Simulation summary

When an O atom (bonded to 1 In, 1 Ga and 1 Zn; 2.96 Å from the defect) at interstitial H (charge -1; as H on metal; nearest metals Zn at 1.6 Å, Zn at 1.7 Å, In at 3.3 Å, Zn at 3.4 Å and Zn at 3.4 Å) in InGaZnO₄ (amorphous, low density, 5.24 g/cm³) is calculated with LAK on r²SCAN geometries (remark: such values missed their lab check; a learned potential made the glass; usually not the lowest form at this charge), the ¹⁷O quadrupole coupling C_Q (eQV_zz/h) is 4.47 MHz.